Calculated properties

r²SCAN+rVV10 gives a substrate-free Hf$_{0.5}$Zr$_{0.5}$O$_2$ film 8 cation layers thick, cut parallel to the (110) plane of the tetragonal P42/nmc crystal (indexed with a = 3.6 Å, b = 3.6 Å, c = 5.2 Å, alternating Hf/Zr layers, coverage of 2 H$_2$O per 26 Å² surface cell on each side) (remark: not checked against measurements; it may have no barrier to the lower form; only metastable) a cation interlayer relaxation Δd_1,2 vs. bulk (counted from the surface inward, top and bottom averaged) of 0.0 %, a cation interlayer relaxation Δd_2,3 vs. bulk (counted from the surface inward, top and bottom averaged) of -0.2 %, a cation interlayer relaxation Δd_3,4 vs. bulk (counted from the surface inward, top and bottom averaged) of 0.1 % and a cation interlayer relaxation Δd_4,5 vs. bulk (counted from the surface inward, top and bottom averaged) of 0.0 %.
r²SCAN+rVV10 predicts that a free-standing (011) slab of polar orthorhombic (Pca21) HfO$_2$ with 6 cation layers (polar axis [001], positive face: F⁻ added, negative face: O → F, 1 each per 37 Å²) (remark: not checked against measurements) has an interlayer relaxation between cation layers 1 and 2 relative to the bulk (numbered from the positive polar surface) of -22.0 %, an interlayer relaxation between cation layers 2 and 3 relative to the bulk (numbered from the positive polar surface) of 11.1 %, an interlayer relaxation between cation layers 3 and 4 relative to the bulk (numbered from the positive polar surface) of -3.8 %, an interlayer relaxation between cation layers 4 and 5 relative to the bulk (numbered from the positive polar surface) of 5.9 % and an interlayer relaxation between cation layers 5 and 6 relative to the bulk (numbered from the positive polar surface) of -10.4 %.
r²SCAN+rVV10 predicts that an m-ZrO$_2$ (111) slab in vacuum (P21/c, 5 cation layers) (3 NH$_3$(ads) per side per cell, cell area 49 Å²) (remark: not checked against measurements) has a cation interlayer relaxation Δd_1,2 vs. bulk (counted from the surface inward, top and bottom averaged) of 0.0 % and a cation interlayer relaxation Δd_2,3 vs. bulk (counted from the surface inward, top and bottom averaged) of 0.3 %.